GaAs in F-43m, Se on As's site at the Ga core of the 30° Shockley partial, Burgers vector 1/6⟨112⟩, line along ⟨110⟩, glide plane (111), core structure: glide set, with its core atoms paired along the line, one defect per 16.0 Å of line by r2SCAN -> d_NN(Se), bulk, q = +1 2.56 Å, net charge on the selenium atom from Löwdin population analysis, for the bulk defect with total charge +1 0.00 e